{"formula": "ReF6 → ReF5 + F (gas phase)", "xc": "PBE0-D3(BJ)//ωB97X-D3(BJ)", "remark": "not checked against measurements", "D_0 [eV]": 3.91}
{"formula": "clean Si(001)-2×1, with one Ge atom in the nearest like top site that isn't bonded to the site", "case": "reaction PH3(g) → PH2* + H* (dissociative adsorption) at the two atoms of one dimer (bare Si and bare Si), 2.36 nm² cell", "xc": "transition-state theory on r2SCAN+rVV10", "remark": "this method missed its lab check on barriers; the adsorbed state is at another site", "base-10 logarithm of the rate constant (s⁻¹) at 400 °C, with the adsorbed state as the initial state": 7.1, "base-10 logarithm of the rate constant (s⁻¹) at 600 °C, with the adsorbed state as the initial state": 8.4, "base-10 logarithm of the rate constant (s⁻¹) at 800 °C, with the adsorbed state as the initial state": 9.2, "base-10 logarithm of the rate constant (s⁻¹) at 1000 °C, with the adsorbed state as the initial state": 9.7}
{"formula": "t-HfO2 (101) slab in vacuum (P42/nmc, 6 cation layers)", "case": "indexed on a 3.6 × 3.6 × 5.2 Å cell, bare, doped with 1 La for Hf and 1 F for O per 45 Å² cell, dopants in the middle layers", "xc": "PBEsol on r2SCAN+rVV10 geometries", "remark": "not checked against measurements; the doped film is only metastable", "solution energy (taking up hexagonal La2O3 and HF and giving off monoclinic HfO2 and H2O) [eV per La]": -0.637, "absolute value of the change in the vacuum potential jump on dopant incorporation [eV]": 0.26}
{"formula": "*AlH(CH3O) → *AlH + *CH3O on the Al-terminated (110) facet of Al3Ta", "xc": "optB88-vdW//rev-vdW-DF2", "remark": "this method puts whole depositions too far uphill", "ΔE of reaction with adsorbates at infinite separation [eV]": 0.63}
{"formula": "Ti(OiPr)4 adsorbed on bare α-Al2O3(0001)", "case": "coverage 0.73 per nm², intact", "xc": "r2SCAN+rVV10", "remark": "not checked against measurements", "adsorption energy, negative when adsorption is favourable [eV]": -5.33}
{"formula": "the gas-phase protolysis Cu(Me-amd) + HI → CuI + HMe-amd", "case": "HMe-amd: N,N'-dimethylacetamidine, Me-amd: N,N'-dimethylacetamidinate", "xc": "ωB97X-D3(BJ)", "length of the reacting Cu–N bond in the first reactant [Å]": 2.03, "Mayer bond order of the first reactant's reacting copper–nitrogen bond": 0.94, "q(Cu) (Hirshfeld, reactant 1) [e]": 0.38, "r(H-I) for the reacting bond of reactant 2 [Å]": 1.61, "MBO(H–I) for the reacting bond in the second reactant": 0.99}
{"formula": "amorphous InGaZnO4", "case": "In atom (bonded to 6 O at 2.12 to 2.52 Å), defect-free, quenched sample 6", "xc": "LAK on r2SCAN geometries", "remark": "such values missed their lab check, which had only other elements; a learned potential made the glass", "¹¹⁵In NQCC (C_Q) [MHz]": -180}
{"formula": "CH3NHCCH2(ads) on Co(0001)", "xc": "rev-vdW-DF2", "remark": "this method missed its lab check", "energy of formation from CH4(g), NH3(g) and H2(g) [eV]": 2.61}
{"formula": "isolated slab with 3 metal-atom layers built from bulk ferroelectric Pca21 HfO2 in the (111) orientation", "case": "polar axis c, with 1 × (OH⁻ added on the positive face and H⁺ added on the negative face) per 45 Å² cell", "xc": "r2SCAN+rVV10", "remark": "not checked against measurements", "cation Bader charge averaged over cation layer 1 (layer 1 at the positive polar face) [e]": 2.65, "cation Bader charge averaged over cation layer 2 (layer 1 at the positive polar face) [e]": 2.66, "cation Bader charge averaged over cation layer 3 (layer 1 at the positive polar face) [e]": 2.64}
{"formula": "SiGe (F-43m) with Ga on 3.7% of the Si sites (8.7×10²⁰ cm⁻³)", "case": "ordered alloy, periodic array of neutral dopants, at the undoped r2SCAN lattice, no spin-orbit coupling", "xc": "DFT-r2SCAN", "remark": "the same calculation in HSE06 missed its lab check", "optical effective mass of holes m*_opt [m_0]": 0.325, "unscreened plasma frequency [eV]": 1.92}
{"formula": "Nb2N", "sg": "P-31m", "case": "interstitial H, most stable site, H taken from H2 gas", "xc": "r2SCAN+rVV10 on rescaled r2SCAN geometries", "remark": "not checked against measurements", "solution energy without ZPE correction [eV]": -0.11, "ZPE-corrected solution energy (ZPE from r2SCAN) [eV]": -0.10}
{"formula": "isolated system of one neutral technetium atom and one neutral osmium atom", "case": "lowest electronic state found, positive if the Os end is positive", "xc": "scalar-relativistic r2SCAN", "permanent dipole moment (PDM) at R = 0.35 Å [D]": 2.11, "permanent dipole moment (PDM) at R = 0.4 Å [D]": -4.14, "permanent dipole moment (PDM) at R = 0.45 Å [D]": 0.36, "permanent dipole moment (PDM) at R = 0.5 Å [D]": -0.83, "permanent dipole moment (PDM) at R = 0.6 Å [D]": -3.63, "permanent dipole moment (PDM) at R = 0.7 Å [D]": 0.70}
{"formula": "cubic titanium(IV) carbide", "sg": "Fm-3m, no. 225", "case": "hydrogen trapped by the titanium vacancy, H next to 5 Ti, host C displaced off the lattice sites, including the vacancy's formation, H taken from H2 gas, removed Ti referred to the pure element", "xc": "PBEsol on rescaled r2SCAN geometries", "remark": "not checked against measurements", "solution energy without ZPE correction [eV]": 4.92, "ZPE-corrected solution energy (ZPE from r2SCAN) [eV]": 4.96}
{"formula": "amorphous In-Ga-Zn oxide (In:Ga:Zn = 5:1:3)", "case": "Zn atom (bonded to 4 O; 3.47 Å from the defect) at an O vacancy (charge +2; the missing O was bonded to 1 Ga and 2 Zn; nearest metals Zn at 2.4 Å, Zn at 2.5 Å, Ga at 2.7 Å, In at 2.9 Å and Ga at 3.4 Å)", "xc": "DFT-r2SCAN", "remark": "such values missed their lab check; a learned potential made the glass", "⁶⁷Zn C_Q [MHz]": 32.5, "ηQ": 0.61}
{"formula": "tetragonal (P42/nmc) Hf0.5Zr0.5O2 with Yb on 6.25% of the cation sites and compensating vacancies on 1.56% of the O sites", "case": "stress-free, one quasi-random Hf15Zr15Yb2O63 cell", "xc": "DFT-HSE06", "remark": "the same calculation in r2SCAN+rVV10 missed its lab check", "average low-frequency dielectric constant at constant strain": 49.9, "smallest principal value of εr^S (static)": 20.3, "intermediate principal static dielectric constant at constant strain": 58.0, "ε_max^S (static, largest principal value)": 71.4}
{"formula": "F at the Σ5 (310)[001] symmetric tilt grain boundary in bcc Mo", "case": "one solute atom per 0.78 nm²", "xc": "DFT-r2SCAN", "remark": "not checked against measurements", "segregation energy to the free surface, referenced to a substitutional solute in bulk Mo, most favourable site on either fracture surface (negative favours segregation) [eV]": -5.72}